[r2SCAN] hexagonal TbHS (space group P-6m2): volume = 15 Å³ per atom
[r2SCAN] Ti3NS3 (space group P21/m): mean imaginary part of the interband dielectric function from 800 to 2500 nm = 19